LaNiAg in Cmcm
functional: DFT (r2SCAN)
formation energy: -0.27 eV per atom

MgNi4O8 in R-3m, (02-21) surface
functional: r2SCAN+U
surface energy per unit area: 1.44 J/m^2

TiSn2O6 in P42/mnm
functional: r2SCANh
formation energy: -2.33 eV per atom

In<sub>3</sub>Se<sub>4</sub> in Fd-3m
functional: DFT (r2SCAN)
r2SCAN pairing gap variation over the Fermi surface, with spin-orbit correction if any: 20 %
clean-limit London penetration depth (r2SCAN, with any spin-orbit correction): 80 nm
intrinsic coherence length ξ<sub>0</sub> (r²SCAN, SOC-corrected where applicable): 84 nm
λ⟨ω²⟩ (r2SCAN, with any SOC correction): 134 meV²
logarithmic average phonon frequency ω<sub>log</sub> in r2SCAN, including any spin-orbit correction: 8.3 meV
J<sub>d</sub> (clean limit): 18.8 MA/cm²

Zr2Te3 in P-31c, (0001) surface
functional: DFT (r2SCAN)
surface energy per unit area: 0.58 J/m^2

Ni<sub>4</sub>V<sub>2</sub>O<sub>9</sub>(10-14) slab in P-3c1
functional: r2SCAN+U
remark: may be polar
surface energy per unit area: 1.19 J/m^2

TiW<sub>3</sub>N<sub>4</sub> in Pm-3m
functional: DFT (r2SCAN)
formation energy: -0.31 eV per atom

ZrTaC2 in R-3m
functional: DFT (r2SCAN)
room-temperature resistivity: 17.4 μΩ-cm

ZnInGaSe<sub>4</sub> in I-4
functional: TASK
calculated direct–fundamental bandgap difference (TASK): 0.00 eV

Al<sub>2</sub>TeSe in R3m
functional: G₀W₀@r2SCAN
onset energy of fast electron-initiated impact ionization (G0W0): 5.45 eV
calculated G0W0 band gap used for the impact ionization rates: 2.18 eV
hole energy at the onset of rapid impact ionization from G₀W₀: 4.9 eV
G0W0 quasiparticle lifetime of electrons 15 eV above the conduction band minimum: 0.48 fs

BaSb<sub>2</sub>B<sub>2</sub>O<sub>7</sub> in R32
functional: DFT (r2SCAN)
ρ: 5.16 g/cm^3
ΔE vs. competing phases: 8 meV atom⁻¹
atomization energy per atom: 5.56 eV per atom

TmTe<sub>5</sub>(010) slab in Cmcm
functional: r2SCAN+rVV10
vacuum work function: 5.34 eV

CaMg(AsO<sub>4</sub>)F in C2/c
functional: DFT (r2SCAN)
κ<sub>L</sub> along the highest-κ direction at 300 K (r2SCAN, BTE): 2.79 W/(m·K)

Ti<sub>8</sub>O<sub>13</sub> in P-1
functional: hybrid DFT (HSE06)
calculated band gap: 1.81 eV

Ta<sub>3</sub>Te<sub>2</sub> in I4/mmm
functional: optB86b-vdW
net magnetization: 0.00 Bohr magnetons per atom

Lu<sub>6</sub>Te<sub>2</sub>S in P2<sub>1</sub>/c
functional: DFT (r2SCAN)
ρ: 9.61 g/cm^3
ΔE vs. competing phases: 70 meV atom⁻¹
atomization energy per atom: 4.72 eV per atom
electronic DOS g(E<sub>F</sub>): 0.67 per eV per atom